When a sheet of BeZn3Si4C4S4 is calculated with PBE, the mean distance to the nearest neighbour is 1.943 Å, the height between the outermost atoms is 3.224 Å, the lattice constant a is 6.845 Å, the mean distance from Be to its 3 nearest neighbours is 1.828 Å and the mean distance from Zn to its 3 nearest neighbours is 2.047 Å.